First-principles data

Within hybrid DFT (HSE06), F on O's site in a stack of monoclinic HfO2(010) between TiN(001) electrodes with 3.7 more O per nm² (4.7 Å from the electrode's outer plane at interface 1, in the monoclinic HfO2, at a site bonded to 3 Hf, 9.4×10¹³ per cm²) (remark: one site in one model) is found to have a number of electrons transferred from the defect to the electrode (Bader) of 0.61, a distance from the F atom to its nearest bonded neighbour, Hf of 2.060 Å and a Q<sub>Bader</sub>(F) of -0.80 e.